Calculated properties

LAK ΔSCF on r2SCAN geometries predicts that a Zn atom (neighbours O at 1.93, 1.99, 2.00 and 2.01 Å; nearest metal Ga at 3.03 Å) in amorphous phase of In-Ga-Zn-O with 1:2:1 cation stoichiometry (melt-quench model no. 1, without defects) (remark: not checked against measurements; a learned potential made the glass) has a core-level Zn 2p binding-energy shift (relative to its element's mean in the defect-free film) of 0.06 eV.
r2SCAN+rVV10 with PBEsol's Born charges and ε∞ gives perovskite SrTiO3 ((111) film at +2% biaxial strain, space group Cc, pseudocubic axes a ≤ b ≤ c, single domain at 0 K and fixed strain) (remark: this method missed its lab check; functionals disagree over twofold along one direction; functionals give different space groups; the cell is polar, so this may be a frozen ferroelectric's response; omits the quantum motion that keeps real SrTiO3 non-polar) a mean static permittivity of 136, a static permittivity normal to the film of 97.9, a static permittivity along a of 85.7, a static permittivity along b of 157 and a static permittivity along c of 166.
HSE06+D3(BJ)//r2SCAN+rVV10 gives the Ta_2 cluster on a 1T-HfS2 monolayer (without surface reaction) (remark: the same calculation in r2SCAN+rVV10 missed its lab check; rests on an intact structure that is metastable against reacting with the surface; the program warned about an electronic state) an energy of the heaped or upright form less the flat-lying form of 1.36 eV.
rev-vdW-DF2 gives Ru(C2H5)Cp adsorbed on Ru(0001) (remark: this method missed its lab check) a formation energy (against Ru(s), CH4(g) and H2(g)) of 6.24 eV.
r2SCAN+rVV10 gives GaN (wurtzite), Mg content 25% and Nb content 12.5% of cation sites (σ = 0, single SQS configuration, Ga30Mg12Nb6N48) an effective coordination number of Ga of 3.9, a mean bond length of Ga of 1.951 Å, an effective coordination number of Nb of 3.9, a mean bond length of Nb of 1.951 Å, an effective coordination number of Mg of 3.9 and a mean bond length of Mg of 2.048 Å.
HSE06-D3(BJ)//r2SCAN+rVV10 gives the etch step (*O)SiF3 + HF(g) + HF(g) → *OH + HF(g) + SiF4(g) (HF breaking the last Si-O back bond, with a second HF as the proton's relay; once the site has reacted with 1 HF) on (0001) face of alpha-quartz SiO2 bearing 9.7 fluorine atoms per square nanometer (periodic slab with a lateral area of 1.44 nm²) (remark: not checked against measurements; a lower adsorbed state, with the proton already passed, may exist) a co-adsorption energy of both molecules before reaction (negative if bound) of -0.55 eV.
ωB97M-V/SMD//B3LYP-D4 predicts that the TS1 structure for attack of H3PO4 on Sc(OH)2(H2O)-OSc(OH)2(H2O) (a molecular model of Sc2O3) leading to Sc–O cleavage in water (3 further explicit waters, etchant at 1 mol/L, a path on which the metal first binds the new group; at this point: Sc-O forms) has a Sc-O Wiberg bond order (bond to the leaving group) of 0.50, an intrinsic atomic orbital charge on the central Sc of 1.43 e, an intrinsic atomic orbital charge on the leaving O of -0.83 e and a Sc-O Wiberg bond order (forming bond) of 0.08.
RPBE on rescaled rev-vdW-DF2 geometries gives Ni in place of one Si atom in the top plane of the Si-terminated IrSi(011) surface (axes b < a < c) (remark: the same calculation in rev-vdW-DF2 missed its lab check on pure metals) a substitution energy (Ni taken from ferromagnetic solid Ni, Si returned to solid Si) of 2.03 eV and a segregation energy (from the like site 4.5 Å deep, negative if this site is favored) of -0.65 eV.
non-spin-polarized r2SCAN+rVV10//rev-vdW-DF2 predicts that SiCl3F* decomposition to SiCl3* + F* on NbSi2(10-12) (remark: the same calculation in rev-vdW-DF2 missed its lab check; these minima needn't be the lowest) has a forward barrier from the local minimum just before the transition state of 0.589 eV and a reverse barrier from the local minimum just after the transition state of 0.393 eV.
transition-state theory on optB88-vdW//r2SCAN+rVV10 (no better than guessing on published processes) gives the initial uptake of MoO2Br2 with no inhibitor on bare Mo(110) vs. AlN(0001) with every outermost Al atom capped, NH2:NH3 = 3:1 (p_precursor = 10 Pa) (remark: r2SCAN+rVV10 missed its lab check on sticking probabilities; first steps on ideal surfaces, not a film's selectivity; this approach missed its lab check on selectivity; uptake on Mo(110) may be too high) a log10 of the uptake rate on Mo(110) over that on AlN (250 °C) of 3.9, a log10 of the uptake rate on Mo(110) over that on AlN (400 °C) of 4.1 and a log10 of the uptake rate on Mo(110) over that on AlN (550 °C) of 4.2.
r2SCAN+rVV10 predicts that a Si dangling bond (backed by three Si) near the interface of HfO2/SiO2 on Si(001) (0.6 Å into the Si from interface 4, the lower (001) face of Si against SiO2, total charge 0, reaction: Si• + H2 → Si-H + H) (remark: one path at one site in one model; the released atom ends up bonded, not free; an end point may not be fully relaxed; more than one step, with one saddle converged; the same calculation in HSE06 missed its lab check) has an energy of the transition state relative to the neutral dangling bond alone and H2 in the gas of 1.17 eV.
r2SCAN meta-GGA predicts that Cl_Mo at the (211) twin boundary in C11b MoSi2 (Mo substitutional site, 1.5 Å off the boundary plane, 1 solute/0.85 nm²) (remark: not checked against measurements; the solute relaxes over 1 Å off that site) has a segregation energy from a substitutional site in bulk MoSi2 (negative if bound) of -2.58 eV.
RPBE-D3//r2SCAN+rVV10 gives TiI4/a-HfO2 with 6.7 surface OH groups per nm² (intact molecule, surface coverage 0.84 nm^-2) (remark: not checked against measurements; one small patch, and a learned potential made the glass) an adsorption energy (negative if bound) of -1.76 eV.
r2SCAN-D4/SMD//B3LYP-D4 predicts that the aqueous cleavage of the Si-As bond of SiH2(OH)-AsH2 (a cluster model of arsenic-doped silicon) by F⁻ (explicit solvation by 3 further H2O, 1 mol dm⁻³ etchant, by an associative mechanism) (remark: this method missed its lab check) has a Gibbs energy of the product complex relative to the separated reactants (25 °C) of -41.9 kJ/mol.
rev-vdW-DF2 predicts that the reaction Si2H6* → SiH3SiH2* + H* on Ir(111) precovered with 3.1 acac per nm² (1.61 nm² cell, acac: acetylacetonate) (remark: not checked against measurements; it may split as it lands; the layer rearranges into a lower form than its reference; the layer rearranges into a higher form than its reference, and a lower one may exist; the layer has a lower arrangement that the search missed; the search may have missed a lower arrangement of the layer) has a reaction energy (each species adsorbed separately) of -1.45 eV.
r2SCAN meta-GGA gives an O atom (bonded to 2 In and 1 Zn; 3.76 Å from the defect) at interstitial H (charge +1; as a hydroxyl; nearest metals In at 2.5 Å, Zn at 2.6 Å, In at 2.6 Å, Zn at 2.7 Å and Ga at 2.9 Å) in reduced-density amorphous InGaZnO4 (ρ = 5.53 g cm⁻³) (remark: such values missed their lab check; a learned potential made the glass; includes a lasting rearrangement of the glass) a quadrupole coupling C_Q of ¹⁷O of 5.01 MHz and a field-gradient asymmetry η of 0.29.
ωB97M-V//r2SCAN+rVV10 with a CCSD(T) cluster correction predicts that the reaction Ge2H6(g) + H* → GeH3* + GeH4(g) (exchange with a surface group; the molecule's Ge atom gives one of its own H atoms to the leaving group, and takes the surface's) at a surface Si atom on hydrogen-covered silicon (001)-2×1 surface with its in-plane lattice parameter changed by −1.5% (2.29 nm² slab cell) (remark: not checked against measurements) has an adsorption energy before reaction (negative if bound) of -0.45 eV, a reaction energy (from the separated reactants to the separated products) of -0.17 eV, a reaction energy (from the separated reactants to the adsorbed products, before desorption) of -0.38 eV and a desorption energy of the gaseous product of 0.20 eV.
LAK on r2SCAN geometries gives an O atom (bonded to 2 In and 2 Ga; 2.62 Å from the defect) at interstitial H (charge -1; as a hydroxyl; nearest metals Zn at 2.2 Å, In at 2.4 Å, In at 2.6 Å, Ga at 2.7 Å and Zn at 3.2 Å) in amorphous phase of In-Ga-Zn-O with 4:1:1 cation stoichiometry (remark: such values missed their lab check; a learned potential made the glass; the structure isn't a minimum in HSE06; metals trap two of the electrons, and in HSE06 such forms are almost never as stable as charge +1; includes a lasting rearrangement of the glass; the sign means little, as η is near 1) a quadrupole coupling C_Q of ¹⁷O of -2.13 MHz.
HSE06 ΔSCF on r2SCAN geometries gives an O atom (neighbours Zn at 2.01 Å (which has 5 O), In at 2.15 Å (5 O), In at 2.22 Å (6 O), In at 2.24 Å (5 O)) in amorphous phase of In-Ga-Zn-O with 4:2:3 cation stoichiometry (melt-quench model no. 5, without defects) (remark: not checked against measurements; a learned potential made the glass) a core-level O 1s binding-energy shift (relative to its element's mean in the defect-free film) of -0.22 eV.
TASK on r2SCAN geometries predicts that InP (F-43m) with S replacing 3.12% of the P atoms (6.1×10²⁰ cm⁻³) (periodic doping, neutral charge state, lattice vectors held at pristine r2SCAN+rVV10 values, SOC off) (remark: the same calculation in HSE06 missed its lab check) has a calculated change in the band gap on doping (between the host-like band edges) of -0.070 eV.
r2SCAN+rVV10 on rescaled rev-vdW-DF2 geometries gives outdiffusion of hydrogen at the Al3Ti(110) surface with Al termination (1.4 × 10¹⁴ H atoms/cm², migration from the most favorable site 2.15–4.3 Å deep to the most favorable one no deeper than 2.15 Å) (remark: not checked against measurements) an overall barrier (without zero-point energy) of 0.25 eV.
r2SCAN+rVV10 predicts that a 2-atom Ir cluster on Si0.5Ge0.5(100)-(2×1), with one H on each dimer atom (lowest form found, including any reaction with the surface) (remark: this method missed its lab check; it reacts with the surface, and a lower structure may well be missing) has a binding energy per atom against isolated adatoms (positive if bound) of 0.72 eV, an energy per atom relative to the bulk metal of 1.28 eV and a binding energy per atom against free atoms (positive if bound) of 6.30 eV.
RPBE//r2SCAN+rVV10 gives the reaction Zn* + 2 F* + Si(CH3)3(OCH3)(g) → Zn vacancy + ZnF(OCH3)(g) + SiF(CH3)3(g) at a top Zn atom (originally bonded to 5 F) on ZnF2(110) (lateral cell area of 1.65 nm²) (remark: r2SCAN+rVV10 missed its lab check on which materials etch) an overall reaction energy per atom removed of 1.60 eV.
RPBE//r2SCAN+rVV10 predicts that the removal of one surface atom as CuBr(g) on initially bare Cu(111), after adsorbing 1.5 Br per nm² (0.66 nm² cell) (remark: not checked against measurements; an upper bound) has a removal energy (at the easiest site found, with any ligands taken from the surface) of 3.00 eV.